First-principles data

Pd-doped ferromagnetic Co(0001) (one Co site substituted, 1.9 Å below the surface); rev-vdW-DF2; Pd height above the topmost atoms of the clean surface: -1.93 Å; distance of Pd from the ideal lattice position: 0.01 Å; shortest d(Pd–Co): 2.50 Å; Bader charge on Pd: -0.42 e; change in the total magnetic moment of the slab: -0.9 Bohr magnetons; maximum relaxation distance of any host atom: 0.10 Å